Simulation summary

rhombohedral Nd2N (space group R-3m, #166), (10-14) facet by r2SCAN+rVV10 -> surface energy per unit area 1.02 J/m2
monoclinic Na7Cd5 (space group C2/m, #12), (10-1) facet by r2SCAN+rVV10 -> surface energy per unit area 0.45 J/m2
hexagonal AuSi (space group P6_3/mmc, #194), (10-13) facet by r2SCAN -> surface energy per unit area 0.38 J/m2
monoclinic Fe2Pd5 (space group C2/c, #15), (51-1) facet by r2SCAN -> surface energy per unit area 1.66 J/m2
rhombohedral Ti3C2 (space group R-3m, #166), (0001) facet by r2SCAN -> surface energy per unit area 1.90 J/m2
monoclinic MgSb4Se7 (space group C2/m, #12), (201) facet by r2SCAN+rVV10 -> surface energy per unit area 0.36 J/m2
orthorhombic MgGeN2 (space group Pna21), (210) surface by r2SCAN (remark: may be polar) -> surface energy per unit area 2.05 J/m2
hexagonal MnOs3 (space group P6_3/mmc, #194), (10-13) facet by r2SCAN -> surface energy per unit area 3.08 J/m2
cubic Fe13Zn3 (space group Pm-3m, #221), (210) facet by r2SCAN -> surface energy per unit area 2.26 J/m2
tetragonal InAs2Te (space group P4/mmm, #123), (101) facet by r2SCAN+rVV10 (remark: perhaps lowered by a distortion) -> surface energy per unit area 0.20 J/m2
rhombohedral ZnIrF6 (space group R-3, #148), (01-12) facet by r2SCAN -> surface energy per unit area 0.34 J/m2
MnPdO4 (space group Cmmm), (100) surface by r2SCAN -> surface energy per unit area 1.19 J/m2
tetragonal ditantalum silicide (space group I4/mcm, #140), (321) facet by r2SCAN -> surface energy per unit area 2.91 J/m2
monoclinic HgSn3SbAs (space group P2_1/m, #11), (100) facet by r2SCAN+rVV10 -> surface energy per unit area 0.40 J/m2
cubic NaIr4Sb12 (space group Im-3, #204), (301) facet by r2SCAN -> surface energy per unit area 0.99 J/m2
tetragonal Si2BP (space group I-42d, #122), (101) facet by r2SCAN+rVV10 (remark: may be polar) -> surface energy per unit area 1.91 J/m2